Calculated properties

formula & symmetry & system & method & result \\
\hline
Ba2YBiO6 & Fm-3m & on the lattice of Ba2YNbO6 & PBE & theoretical electronic band gap 2.56 eV \\
tetragonal ZrNbSr$_2$O$_6$ & P4/mmm & - & SevenNet-0 (machine-learned potential) & atomic volume 14.3 Å3/atom \\